DFT results

wurtzite gallium nitride (P6_3mc, no. 186), P_N–Be_Ga, charge -1 by r²SCAN (remark: such values missed their lab check, which had only other elements) → initial-state Ga 2p binding-energy shift from the perfect crystal (mean over 3 atoms 2.8 Å from the defect's centre) -0.39 eV, initial-state Ga 2p binding-energy shift from the perfect crystal (one atom 3.0 Å from the defect's centre) -0.32 eV, initial-state Ga 2p binding-energy shift from the perfect crystal (mean over 3 atoms 3.2 Å from the defect's centre) -0.38 eV, initial-state Ga 2p binding-energy shift from the perfect crystal (mean over 2 atoms 3.6 Å from the defect's centre) -0.46 eV, initial-state Ga 2p binding-energy shift from the perfect crystal (mean over 2 atoms 3.8 Å from the defect's centre) -0.47 eV
zinc-blende GaP (F-43m), N on P's site next to a vacancy of P, charge +3 by r²SCAN (remark: such values missed their lab check, which had only other elements; one k-point can split like atoms by about 0.3 eV) → initial-state Ga 2p binding-energy shift from the perfect crystal (one atom 1.6 Å from the defect's centre) 1.83 eV, initial-state Ga 2p binding-energy shift from the perfect crystal (mean over 2 atoms 2.8 Å from the defect's centre) 1.25 eV, initial-state P 2p binding-energy shift from the perfect crystal (mean over 2 atoms 3.2 Å from the defect's centre) 0.99 eV, initial-state Ga 2p binding-energy shift from the perfect crystal (mean over 2 atoms 3.5 Å from the defect's centre) 1.47 eV, initial-state Ga 2p binding-energy shift from the perfect crystal (one atom 3.9 Å from the defect's centre) 1.04 eV, initial-state P 2p binding-energy shift from the perfect crystal (mean over 2 atoms 4.2 Å from the defect's centre) 0.67 eV